Computed values

Compound & Space group & Case & Theory & Remark & Result \\
\hline
monoclinic GaInO4Zn & P2/m, no. 10 & point defect N_O, Ga/Zn row ordering, q = +4, point group C1 & r²SCAN & further local modes may be missing & mean distance from N to 2 O neighbours (for the defect's N) 1.364 Å; net spin moment 1 μB \\
monoclinic HfO2 & P21/c, no. 14 & (N_i–Si_Hf) defect complex, defect charge +2, C1 point symmetry & RPBE at r2SCAN's lattice & - & mean distance from N to 2 O neighbours (for the defect's N) 1.323 Å; mean distance from Si to 2 O neighbours (for the defect's Si) 1.671 Å \\
monoclinic O2Zr & P21/c, no. 14 & (N_O–Ge_Zr) defect complex, q = +3, 3-coordinate O site, point group C1 & PBEsol at r2SCAN's lattice & - & mean distance from N to 2 O neighbours (for the defect's N) 1.414 Å \\
bixbyite In2O3 & - & point defect N_i, defect charge +3, C2 point symmetry & r²SCAN & - & mean distance from N to 2 O neighbours (for the defect's N) 1.268 Å; net spin moment 0 μB \\
alpha-Al2O3 & R-3c, no. 167 & point defect N_O, defect charge +3, C1 point symmetry & PBEsol at r2SCAN's lattice & the structure may be metastable in r2SCAN & mean distance from N to 2 O neighbours (for the defect's N) 1.485 Å \\